DFT-PBE gives SnBi2Se2S (space group Imm2, #44) (remark: doubtful: the cell and its end members may not have kept one structure) a mixing enthalpy with respect to Immm SnBi2Se3 and Immm SnBi2S3 of 7.002 meV atom⁻¹.